{"formula": "rhombohedral CdTiO3", "xc": "DFT (r2SCAN)", "highest polar longitudinal optical phonon frequency [cm⁻¹]": 743}
{"formula": "Ag2HgSI2", "sg": "Cmc2_1, No. 36", "xc": "r2SCAN+rVV10", "remark": "without LO-TO splitting", "highest Γ-point phonon frequency [cm⁻¹]": 345}